{"formula": "beta-hafnium nitride chloride", "case": "+1.5% equibiaxial strain in (0001)", "xc": "PBE+D3(BJ)", "strain energy [meV per atom]": 5.782, "average in-plane stress (tensile positive) [GPa]": 3.673}